zinc-blende HgSe (F-43m, no. 216)
functional: r2SCAN+rVV10
formation enthalpy: -0.23 eV atom⁻¹
measured: formation enthalpy = -58 kJ/mol (α, 298 K, average of high-temperature measurements, third law vapour pressure)

La4F (P-43m, no. 215), nonmagnetic calculation
functional: DFT (r2SCAN)
formation enthalpy: -1.03 eV atom⁻¹

Ho2Pd2Pb (P4/mbm, no. 127)
functional: DFT (r2SCAN)
formation enthalpy: -0.93 eV atom⁻¹

SrZn4Te5 (P3m1)
functional: r2SCAN+rVV10
formation enthalpy: -0.67 eV atom⁻¹

Hf2Ag (I4/mmm)
functional: DFT (r2SCAN)
formation enthalpy: -0.10 eV atom⁻¹

La4Ge3 (I-43d, no. 220)
functional: DFT (r2SCAN)
formation enthalpy: -0.98 eV atom⁻¹

BiInTe (P2_1/m, no. 11)
functional: r2SCAN+rVV10
formation enthalpy: -0.30 eV atom⁻¹

Nb4Cu3 (P6/mmm, no. 191)
functional: DFT (r2SCAN)
formation enthalpy: 0.02 eV atom⁻¹

GdTiO3 (Pnma)
functional: DFT (r2SCAN)
formation enthalpy: -3.49 eV atom⁻¹

Li2TiN2 (P-3m1, no. 164)
functional: DFT (r2SCAN)
formation enthalpy: -1.23 eV atom⁻¹

CrV2O5 (C2/c, no. 15)
functional: hybrid DFT (HSE06)
formation enthalpy: -2.58 eV atom⁻¹

Mg7ReO6(O2)5 (P1)
functional: PBE0
formation enthalpy: -1.58 eV atom⁻¹

CrICl2 (C2/m, no. 12)
functional: r2SCAN+U+rVV10
formation enthalpy: -1.13 eV atom⁻¹
measured: CrICl2 (phase not stated): formation enthalpy = -100 kcal/mol, or -1.08 eV/atom (298 K)

Ba2ZnIn3 (Cm, no. 8)
functional: r2SCAN+rVV10
formation enthalpy: -0.55 eV atom⁻¹

Ta3Cr3N (Fd-3m, no. 227)
functional: r2SCAN+rVV10
formation enthalpy: -0.44 eV atom⁻¹

Ba(ClO3)2 (Fdd2, no. 43)
functional: hybrid DFT (HSE06)
formation enthalpy: -0.76 eV atom⁻¹
measured: Ba(ClO3)2 (phase not stated): formation enthalpy = -762.7 kJ/mol (298 K)

Ta5S2 (I4/mmm)
functional: rev-vdW-DF2
formation enthalpy: -0.55 eV atom⁻¹

CsTbW2O8 (C2/c, no. 15)
functional: DFT (r2SCAN)
formation enthalpy: -2.76 eV atom⁻¹

eta-Ti3N2 (R-3m)
functional: DFT (r2SCAN)
formation enthalpy: -1.67 eV atom⁻¹

Ba7Sr8LuO2(O2)15 (P1, no. 1)
functional: r2SCAN0
formation enthalpy: -2.08 eV atom⁻¹

tetragonal WSi2 (I4/mmm)
functional: r2SCAN+rVV10
formation enthalpy: -0.33 eV atom⁻¹
measured: formation enthalpy = -92 kJ/mol (MoSi2-type, C11b, 298 K)

Rb2S3 (Cmc2_1, no. 36)
functional: r2SCAN+rVV10
formation enthalpy: -0.97 eV atom⁻¹

CrTaO4 (I4_1md, no. 109)
functional: r2SCAN+U
formation enthalpy: -2.88 eV atom⁻¹

BaCuSb (P6_3/mmc, no. 194)
functional: DFT (r2SCAN)
formation enthalpy: -0.84 eV atom⁻¹

CaBiO2Cl (P2_1/m, no. 11)
functional: DFT (r2SCAN)
formation enthalpy: -2.23 eV atom⁻¹

V5As3 (Pnma)
functional: r2SCAN+rVV10
formation enthalpy: -0.57 eV atom⁻¹

ZnGa2GeN4 (Pmn2_1, no. 31)
functional: r2SCAN+rVV10
formation enthalpy: -0.56 eV atom⁻¹

Cd3Zn2TeS4 (Imm2)
functional: r2SCAN+rVV10
formation enthalpy: -0.75 eV atom⁻¹

Ti5Co2Zn4 (I4/mmm, no. 139)
functional: DFT (r2SCAN)
formation enthalpy: -0.28 eV atom⁻¹

Na4AlZrSi2O8(PO4) (Cc, no. 9)
functional: DFT (r2SCAN)
formation enthalpy: -2.83 eV atom⁻¹

La3Sc (Pm-3m, no. 221)
functional: r2SCAN+rVV10
formation enthalpy: 0.05 eV atom⁻¹

Ag2MgSiTe4 (I-4)
functional: r2SCAN+rVV10
formation enthalpy: -0.30 eV atom⁻¹